Computed values

Formula, Symmetry, Method, Remark, Volume [Å³/atom]
ordered PtSe0.5S1.5, P-3m1, SCAN+rVV10, -, 19
LaSc3O6, R3, DFT-HSE06, -, 13
ordered Mg0.25Hg0.25Zn0.5Se0.25S0.75, Cm, DFT-r2SCAN, -, 23
Sr-Ag-Al compound Sr2AgAl, P21/m, DFT-r2SCAN, -, 33
ordered Pb5MgTe1.5Se3S1.5, I4/mmm, DFT-HSE06, -, 29
Ca2InGaPN, Imm2, DFT-PBEsol, -, 20
ordered Ba0.5Sr0.5AgAuSnSe4, P2, DFT-r2SCAN, -, 29
scandium titanium oxide ScTiO, P4/nmm, SevenNet-l3i5 (machine-learned potential), doubtful: it relaxed to a cell whose proportions differ from the given one's by over 8%, 13
Ti-Mo compound TiMo11, Cmmm, MACE-MPA-0 (machine-learned potential), -, 16
Mg3CTe, Pm-3m, DFT-PBEsol, -, 18
Y4Ag, I4/mmm, SevenNet-l3i5 (machine-learned potential), -, 29
Pt-Co-Ni-Ga compound Pt2CoNiGa2, P-1, DFT-PBEsol, -, 13
ZrS2IBr, P-1, PET-OMAD-S+D3(BJ) (machine-learned potential), -, 25
ordered NbAs0.5P0.5, Imm2, DFT-r2SCAN, -, 17
Li2MgSnSe2S2, Pc, DFT-PBEsol, -, 24
Co3Pd, Pm-3m, EAM (force field), -, 12
Ga-Bi compound Ga3Bi, P63/mmc, PET-OMAD-S (machine-learned potential), -, 22
V4FeCo3Pt2Ni6, C2, DFT-r2SCAN, -, 12
tantalum titanium silicide Ta3TiSi4, Cmc21, DFT-r2SCAN, -, 15
ruthenium palladium arsenide RuPdAs, F-43m, optB86b-vdW, -, 16
HoOH, F-43m, DFT-PBEsol, -, 12
Ni-Cu compound Ni2Cu13, P-1, DFT-r2SCAN, -, 11
Sc2NiAg, P4/mmm, DFT-r2SCAN, -, 18
ordered ZnSe0.25S0.5Te0.25, I-4, DFT-PBEsol, -, 22